Calculations on the (201) facet of melilite-type strontium magnesium disilicate with r2SCAN yield a surface formation energy of 1.2 J/m^2.
With r2SCAN, we obtain for the (101) facet of potassium sodium antimonide (KNa2Sb) [Pmmn] a surface formation energy of 0.2 J/m^2.
Calculations on the (112) surface of Zr6MnRu3Al2O2 [Imm2] with r2SCAN yield a surface formation energy of 2.0 J/m^2.
With PBEsol, we obtain for the (132) facet of Sn2Co4Ti2HfSb [Imm2] a surface formation energy of 1.9 J/m^2.
With r2SCAN+rVV10, we obtain for the (10-17) facet of actinium magnesium silver arsenide (Ac3MgAgAs4) [R3m] (remark: may be polar) a surface formation energy of 0.7 J/m^2.
Calculations on the (001) facet of R-niobium pentoxide with r2SCAN yield a surface formation energy of 0.6 J/m^2.
Calculations on the (11-20) facet of lithium iron selenide (LiFeSe2) [P3m1] with r2SCAN yield a surface formation energy of 0.3 J/m^2.
With r2SCAN+rVV10, we obtain for the (20-1) facet of vanadium telluride (V5Te4) [C2/m] a surface formation energy of 0.4 J/m^2.
With r2SCAN+rVV10, we obtain for the (120) facet of Ba-Sr-Ag-Bi compound BaSrAg2Bi2 [Pnnm] a surface formation energy of 0.7 J/m^2.
With r2SCAN, we obtain for the (10-1) facet of indium gallium tin oxide (InGaSnO5) [P2/m] a surface formation energy of 1.0 J/m^2.
Calculations on the (101) surface of AsF5 [I4/m] with r2SCAN+rVV10 (remark: perhaps lowered by a distortion) yield a surface formation energy of 0.2 J/m^2.
With r2SCAN, we obtain for the (112) facet of Ta-W compound Ta3W [Immm] a surface formation energy of 2.8 J/m^2.